LDA gives monoclinic MgHgPbGeAs₄ (space group C2, #5) (remark: doubtful: it includes the strain energy of another functional's geometry) a MgHgPb₂As₄–MgHgGe₂As₄ mixing energy (I4̄ endmembers as reference) of 3.108 meV/atom.